| crystal | symmetry | case | theory | remark | result |
|---|---|---|---|---|---|
| CrTiSbO6 | P42nm | temperature: 300, mass of: Sb, mass: 50.0 | Boltzmann equation in r2SCAN+U, with Sb's mass set to 50 | without scattering by spins | average lattice thermal conductivity at 300 K (BTE, r2SCAN+U) with the atomic mass of one element changed 25.98 W/(m·K); phonon thermal conductivity κ_ph in the best heat-conducting direction at 300 K with the mass of one atomic species altered (Boltzmann transport, r2SCAN with a Hubbard U correction) 30.47 W/(m·K); minimum over directions of the lattice thermal conductivity κ_l at 300 K from r2SCAN+U Boltzmann transport with mass substitution on one element 23.73 W/(m·K); lattice thermal conductivity anisotropy ratio κ_max/κ_min at 300 K (BTE, r2SCAN+U, one element's mass changed) 1.28; average κ_L without isotope scattering at 300 K (r2SCAN+U BTE, one element's mass changed) 26.28 W/(m·K); a-axis phonon thermal conductivity κ_ph at T = 300 K (Boltzmann transport, r2SCAN with Hubbard U, one element's mass artificially changed) 23.73 W/(m·K) |
| SrPtSn3 | I4mm | - | G0W0 from r2SCAN | - | G0W0 electron lifetime at 2 eV 14.9 fs; electron IMFP at 2 eV (G0W0) 8.7 nm; electron IMFP at 5 eV (G0W0) 1.4 nm; τ_h at 2 eV (G₀W₀) 10.7 fs; hole λ_inel (2 eV, G₀W₀) 6.3 nm |
| trigonal Ti6O2N | P-31m | - | r2SCAN meta-GGA | - | enthalpy of formation -1.8 eV atom⁻¹ |
| cubic Y2AuIn | Fm-3m | - | r2SCAN+rVV10 | - | shear modulus μ 32 GPa; E-modulus 84 GPa |
| tetragonal RbAu3Al4 | P4/mmm | (001) surface plane | r2SCAN meta-GGA | - | work function Φ 1.6 eV |
| rhombohedral LiPF6 | R-3 | - | BSE on r2SCAN | - | fluorine K-edge XANES linear dichroic signal 0.20 Mb; energy of the first F K-edge peak below the conduction band minimum (BSE) 4.6 eV |
| tetragonal Ba5Bi3O | I4/mcm | - | r2SCAN meta-GGA | - | enthalpy of formation -1.6 eV atom⁻¹ |
| trigonal Ba3MnNb2O9 | P-3m1 | - | HSE06 hybrid DFT | - | computed minimum direct band gap 2.98 eV; computed E_g (with SOC) 2.86 eV |